{"formula": "In2N", "sg": "P63mc", "xc": "r²SCAN", "volume per atom [A^3/atom]": 17.3}
{"formula": "ordered ScAgCuIn0.5Ga0.5", "sg": "P-4m2", "case": "superlattice with 1/1 periodicity", "xc": "PET-MAD-S 1.6 (machine-learned potential)", "volume per atom [A^3/atom]": 16.9}